Mg2CdHgS2Se2 in Pmm2, +3% biaxial strain in the (010) plane by HSE06 -> theoretical bandgap energy 1.98 eV
Mg4HfGeO8 in F-43m by HSE06 -> theoretical bandgap energy 5.15 eV
SrBrCl in F-43m by SCAN0 -> theoretical bandgap energy 6.94 eV
KCl2F in P4/mmm, same cell size and shape as RbCl2F by LDA -> theoretical bandgap energy 2.10 eV
BiBa2KO5 in Immm, ε_biax = -1% in the (010) plane by MN12-SX -> theoretical bandgap energy 3.11 eV
BiAl2Ti8Sb in P-1 by HISS -> theoretical bandgap energy 0.00 eV
Rb2CdF2Cl2 in I4/mmm by B3LYP+SOC -> theoretical bandgap energy 5.39 eV
AgCs5Cl4 in I4/mmm by HSE06 -> theoretical bandgap energy 1.83 eV